Computed values

1. AgC2N3 (space group Cmcm), +2% uniaxial strain along [001], other dimensions held: TASK (remark: doubtful) directionally averaged hole effective mass (harmonic mean) 1.082 m_e
2. Mn4GaGe3 (space group R3), +3.6% biaxial strain in the (10-10) plane: r²SCAN magnetization M 1.2 Bohr magnetons per atom
3. orthorhombic zirconium molybdenum vanadium nitride ZrMoVN3 (space group Imm2): PET-OMat-S (machine-learned potential) cell volume per atom 11 Å³ per atom
4. trigonal palladium metaarsenate (PdAs2O6) (space group P-31m): AM05 electronic density of states near the Fermi level (within about 0.2 eV) 0.444 states/eV per atom